compound; system; functional; remark; Et − Ev (0/-2), Si0.75Ge0.25 [eV]
Ge monovacancy in the vicinity of the Si0.75Ge0.25(001)/SiO2 interface with Si0.75Ge0.25 epitaxially strained to Si; 2.1 Å into the Si0.75Ge0.25 from interface 1, at a site bonded to 1 Ge + 3 Si; DFT-r2SCAN; "one site in one model; the defect moves or rebonds away from this site; includes a wider rearrangement of the stack; the same calculation in HSE06 missed its lab check"; 0.52